Calculated properties

compound & space group & method & volume [Å³ per atom] \\
\hline
Mg₄Ni₃Cu intermetallic & C2/m, monoclinic & r2SCAN & 14 \\
ordered CoSe₁.₇₅S₀.₂₅ & R3, rhombohedral & SevenNet-0 (machine-learned potential) & 16 \\
WMo₂CrC₄ (tungsten molybdenum chromium carbide) & Imm2, orthorhombic & MACE-MPA-0 (machine-learned potential) & 10 \\
GaAl₅P₄As₂ & Cm, monoclinic & r2SCAN & 21 \\